Computed values

formula, space group, system, method, remark, result
bixbyite In2O3, "Ia-3, No. 206", "complex formed by a substitutional nitrogen impurity at the oxygen site and a substitutional zinc impurity at the indium site (N_O–Zn_In), charge +2, spin 1, on the In site with 6 O at a mean 2.19 Å, about C1 symmetry, nucleus: In with 5 O at 2.09 to 2.19 Å, 3.4 Å from the atom with the most spin", PBEsol on HSE06 geometries, -, quadrupole coupling eQVzz/h of ¹¹⁵In 291 MHz; net spin on the atom (in its Voronoi cell) 0.010 electrons
InGaZnO4 (IGZO), "P2/m, no. 10", "Tc-for-Ga substitution, Ga and Zn ordered in rows, charge 0, spin 2, about Cs symmetry, nucleus: In with 6 O at 2.14 to 2.22 Å, 3.64 Å from the atom with the most spin, mean of 2 alike", HSE06 hybrid DFT, -, quadrupole coupling eQVzz/h of ¹¹⁵In 157 MHz; field-gradient asymmetry η 0.89; net spin on the atom (in its Voronoi cell) 0.005 electrons; net s spin on the atom (in its PAW sphere) 0.003 electrons; net p spin on the atom (in its PAW sphere) 0.002 electrons; net d spin on the atom (in its PAW sphere) 0.001 electrons
monoclinic HfO2, P21/c, "In on Hf's site next to In on Hf's site, charge -1, spin 1/2, about C1 symmetry, nucleus: In with 7 O at 2.11 to 2.31 Å, part of the defect, 2.19 Å from the atom with the most spin, mean of 2 alike", DD-PBE0 on HSE06 geometries, this charge is never the stable one, quadrupole coupling eQVzz/h of ¹¹⁵In 103 MHz; net spin on the atom (in its Voronoi cell) -0.004 electrons